DFT results

Rb2SnBr3Cl3 (space group Fmm2) by PET-OMat-S (machine-learned potential) -> E_f -1.5 eV atom⁻¹
carbon, Ge_C in a sheet, 1 in 32 by hybrid DFT (HSE06) (remark: doubtful) -> VBM depth below vacuum 4.7 eV
BaPbGe2 (space group C2/m) by PET-OMAD-S (machine-learned potential) -> atomic volume 27 Å³ per atom
γ-titanium aluminide (1 1 0), 4.0 Å film by DFT-PBE -> average nearest-neighbor distance ⟨dNN⟩ 2.743 angstrom, slab thickness d between the centres of the outermost atoms 1.894 angstrom, minimum nearest-neighbour distance 2.732 angstrom
BaCaH4Ge2O8 (space group I-4) by WC -> effective mass of electrons 0.42 m_e
PdAu (11-20) (space group P-6m2), 8.4 Å film by DFT-PBEsol -> density of states within about 0.2 eV of the Fermi energy 0.933 states/eV per atom
SnGeSi4 (space group Imm2), (100) surface, 8.1 Å film, hydrogen-capped by HSE06@PBE -> conduction band minimum below the vacuum level 3.2 eV
SnGe2STe2 (space group Cm) by DFT (r2SCAN) -> E_f -0.1 eV atom⁻¹
HfVS4 (space group P2/m) by PBE+D3(BJ) -> unit-cell parameter a 5.583 angstrom, b-axis lattice constant 3.416 angstrom, length of lattice vector c 5.934 angstrom, density 5.248 g cm⁻³, average nearest-neighbor distance ⟨dNN⟩ 2.416 angstrom, angle between the a and c axes of the conventional cell 90.13 °
Sn8Se3S5 (space group Cm) by DFT (r2SCAN) -> directionally averaged hole effective mass (harmonic mean) 0.304 m_e
IrCoNiSi6 (space group P3m1), (11-20) surface, 3.9 Å film by DFT-PBEsol -> density of states within about 0.2 eV of the Fermi energy 0.434 states/eV per atom
PtCdPb (space group F-43m) by DFT-PBEsol -> frequency of the lowest Γ-point optical mode (negative values denote imaginary frequencies) 110.2 cm-1
BaSrCa2Nb4O12 (space group I4mm) by DFT (r2SCAN) (remark: doubtful: it includes the strain energy of another functional's geometry) -> E_f -3.1 eV atom⁻¹
YTlBr4 (0 1 0) (space group Cmmm), 20.9 Å film by HSE06@PBE -> conduction band minimum below the vacuum level 3.0 eV
SnGe9 (space group Cm), V_Ge (q = 0) (site 3 of 9), 30-atom cell by DFT (LDA) -> density of states within about 0.4 eV of the Fermi energy 0.197 states/eV per atom
kesterite-type CZTS, Cd_Cu (site 2 of 2), 1 in 8 by DFT-PBE -> substitution energy 0.2 eV
In2AlN3 (space group Imm2) by HSE06@PBE -> theoretical minimum vertical band gap 1.576 eV
TaAs (space group P-6m2), (11-20) surface, 11.8 Å film by DFT-PBE -> theoretical VBM–CBM gap 0.0 eV
FeCoNi2 (1 1 0) (space group P4mm), 6.9 Å film by DFT-PBEsol -> density of states within about 0.2 eV of the Fermi energy 1.217 states/eV per atom, spin polarisation in the vicinity of the Fermi level -67.06 %, largest local magnetic moment (spin contribution) 2.913 μ_B
WMo4 (1 0 0) (space group C2/m), 6.5 Å film by DFT-PBE -> γ_surf 3.1 J m-2
Na2BrCl (space group P4/mmm) by DFT-PBEsol -> theoretical minimum vertical band gap 4.485 eV
cadmium antimonide (0 1 0) (space group Pbca), 8.2 Å film by PBE+D3(BJ) (remark: doubtful: it includes the strain energy of another functional's geometry) -> γ_surf 0.6 J m-2
GeSb2S2Te2 (space group R3m), V_Te (q = 0) (3-fold site), 28-atom cell by hybrid DFT (HSE06) -> theoretical maximum bandgap in the neighbourhood of the Fermi energy 0.590 eV, theoretical E_LUMO − E_HOMO 0.590 eV
Hf2ZrCN2 (space group P3m1), Cl_C, 1 in 4 by DFT-PBEsol -> density of states within about 0.4 eV of the Fermi energy 0.290 states/eV per atom
Ti2SiGe (0 1 0) (space group C2/m), 7.3 Å film by DFT-PBE -> density of states within about 0.2 eV of the Fermi energy 0.876 states/eV per atom
GdInN2 (11-20) (space group R-3m), 5.2 Å film by DFT-PBE -> net magnetic moment μ 1.7 μB/atom
w-BN (space group P63mc), P substituting for N, 1 in 18 by GFN1-xTB (tight binding) -> theoretical maximum bandgap in the neighbourhood of the Fermi energy 7.598 eV, theoretical E_LUMO − E_HOMO 7.598 eV; vs experiment: undoped BN (hexagonal, P63/mmc): band gap 5.9 eV
In2GaAl3N6 (space group Cm), V_Al (q = 0) (site 2 of 3), 36-atom cell by DFT-PBEsol -> theoretical maximum bandgap in the neighbourhood of the Fermi energy 0.969 eV, theoretical E_LUMO − E_HOMO 0.057 eV
Sn6Ge8Si3C3 (space group Pm) by DFT-PBEsol -> E_f 0.4 eV atom⁻¹
AuCuSn2 (0 1 0) (space group Imm2), 5.3 Å film by DFT (LDA) -> density of states within about 0.2 eV of the Fermi energy 0.596 states/eV per atom
HfZrN2 (space group P-6m2) by DFT-PBEsol (remark: without LO-TO splitting) -> highest Γ-point phonon frequency 657 cm-1
Ga5N2SbAs2 (space group P1) by DFT-PBEsol -> atomic volume 18 Å³ per atom